Compound; Symmetry; Theory; Calculated band gap [eV]
Fe2CoGa; F-43m; PBEsol+SOC; 0.00
C4 Mo1 Si3; Cm, #8; DFT-HSE06; 0.00